Computed values

crystal, space group, functional, volume per atom [Å^3/atom]
Pb₂SnSe₃, "P3̄m1, #164", PW91, 29